{"compound": "Ag₂MgSe₄Sn", "space_group": "#121", "system": "(103) surface, Se termination above Sn, from the bulk band edges", "method": "r2SCAN+rVV10", "ionization potential (IP) [eV]": 5.6}
{"compound": "C₁₀H₈Br₄CdN₂", "space_group": "#14", "system": "(112̄) surface, HBr (out of HBr₂) termination above N, from the bulk band edges", "method": "HSE06", "ionization potential (IP) [eV]": 7.0}
{"compound": "C₂N₂S₂Sr", "space_group": "#15", "system": "(001) surface, N termination above C, from the bulk band edges", "method": "r2SCAN", "ionization potential (IP) [eV]": 7.1}
{"compound": "AgAsO₆Se", "space_group": "#149", "system": "(101̄0) surface, AgO₂ termination above As, from the bulk band edges", "method": "r2SCAN", "ionization potential (IP) [eV]": 7.5}